compound	case	theory	remark	result
conversion of surface-bound CO to surface C and surface O on molybdenum (110) already carrying 7.1 CO per square nanometre	supercell area of 1.12 nm²	rev-vdW-DF2	this method missed its lab check on clean surfaces' barriers; the barrier may be too high, as the path starts above the reactants' lowest state; any barrier to entering the layer is left out	E_a,app (from the gas-phase reactant) -0.48 eV
Si dangling bond (backed by three O) with added Br near the interface of SiO2 on Si(001)	at a depth of 3.1 Å in amorphous SiO2 from interface 1	r2SCAN	one site in one model; shallow levels aren't counted; a lower structure may be missing	stable charge q for E_V ≤ E_F ≤ E_C of Si 0.00 e
gas-phase dissociative electron attachment e⁻ + AlPhCl → AlPh⁻ + Cl	-	ωB97M-V//ωB97X-D3(BJ)	not checked against measurements	thermochemical reaction threshold ΔE(0 K) 3.35 eV
CH3C(CH2)OH adsorbed on Ni/Si-terminated NiSi(111)	-	detailed balance with unit sticking on optB88-vdW//rev-vdW-DF2	the same calculation in rev-vdW-DF2 missed its lab check on binding energies	base-10 logarithm of the desorption rate constant in s⁻¹ at 200 °C 0.5; base-10 logarithm of the desorption rate constant in s⁻¹ at 300 °C 3.7; base-10 logarithm of the desorption rate constant in s⁻¹ at 400 °C 5.9
H2O/porous graphene (one molecule, free-standing sheet, one C6 ring removed, 6 rim atoms with one H each)	-	HSE06-D3(BJ) on r2SCAN+rVV10 geometries	r2SCAN+rVV10 missed its lab check on the few such cases measured; partly strain, at r2SCAN+rVV10's lattice constant	energy at the top of the permeation barrier, measured from the gas-phase level 1.07 eV; permeation barrier from the physisorbed state 1.37 eV
the gas-phase ion-pair formation e⁻ + SnOCl2 → SnCl2⁺ + O⁻ + e⁻	-	ωB97M-V//ωB97X-D3(BJ)	not checked against measurements	thermochemical reaction threshold ΔE(0 K) 10.65 eV
the aqueous cleavage of the Si-Ge bond of SiH(SiH3)2-GeH3 (a cluster model of SiGe) by OH⁻	3 further explicit waters, etchant at 1 mol/L, associative path	r2SCAN-D4/SMD//B3LYP-D4	this method missed its lab check	ΔG(separated reactants → reactant complex) at 25 °C 31.6 kJ/mol; Gibbs free energy of the first transition state (Si-O bond formation) relative to the separated reactants at 25 °C 52.6 kJ/mol; relative Gibbs energy of intermediate 1 (adduct, 25 °C, separated reactants = 0) 28.5 kJ/mol; ΔG_TS2 relative to the free reactants (Si-Ge breaking, T = 25 °C) 59.2 kJ/mol; Gibbs energy of the 2nd intermediate with respect to the infinitely separated reactants at 25 °C (bond ruptured, new group attached to the centre) 22.0 kJ/mol; ΔG(separated reactants → H-transfer TS3) at 25 °C 26.7 kJ/mol
isolated neutral Y–Lu diatomic system	lowest-lying state found, rV(r)/(Z_1Z_2) in atomic units	scalar-relativistic r2SCAN	not checked against measurements	screening function at an interatomic distance of 0.8 Å 0.0113; screening function at an interatomic distance of 0.9 Å 0.00785; screening function at an interatomic distance of 1 Å 0.00544; screening function at an interatomic distance of 1.1 Å 0.00380; screening function at an interatomic distance of 1.2 Å 0.00269; screening function at an interatomic distance of 1.3 Å 0.00190